Calculated properties

Within HSE06 on r²SCAN geometries, an H atom (of a hydroxyl; nearest O at 0.972 and 2.15 Å; its O has Ga at 1.95 Å (which has 4 O), Zn at 2.19 Å (4 O), In at 2.39 Å (6 O)) at interstitial H (charge -1; as a hydroxyl; nearest metals In at 2.5 Å, Ga at 2.5 Å, Ga at 2.6 Å, Zn at 2.6 Å and In at 3.1 Å) in amorphous InGaZnO4 with a low mass density of 5.53 g cm⁻³ (remark: such values missed their lab check, which had only other elements; a learned potential made the glass; metals trap two of the electrons, and in HSE06 such forms are almost never as stable as charge +1; includes a lasting rearrangement of the glass) is found to have a nuclear quadrupole coupling constant C_Q of ²H of 0.279 MHz and a η (EFG) of 0.03.